formula & space group & theory & remark & result \\
\hline
Ba2AuBi3 & Pmm2, #25 & r2SCAN+rVV10 & metallic, and in good metals electrons carry most of the heat & ratio of bulk to shear moduli (K/G) 3.60; vl 2.47 km s⁻¹; shear wave velocity 1.11 km s⁻¹; mean sound speed 1.25 km s⁻¹; Debye temp. 113 K; theoretical minimum κL 0.24 W m-1 K-1 \\
Dy2Fe14Al3 & R-3m, #166 & DFT (r2SCAN) & - & number of 5d electrons per dysprosium atom in filled states 2.3; band center ε_5d − EF of occupied Dy states -2.32 eV; number of 3d electrons per iron atom in filled states 6.8; band center ε_3d − EF of occupied Fe states -2.54 eV; number of 3p electrons per aluminum atom in filled states 2.7; band center ε_3p − EF of occupied Al states -3.49 eV \\